Si-Si bond cleavage in SiH2(OH)-SiH3 (a cluster model of silicon) by HF2⁻ in aqueous solution, 3 additional explicit H₂O, etchant at 1 mol L⁻¹, associative reaction path / ωB97M-V/C-PCM//B3LYP-D4 (remark: this method missed its lab check; the change with temperature is unreliable) / log10 of the per-bond transition state theory rate in s⁻¹ at 80 °C in 1 M etchant 2.7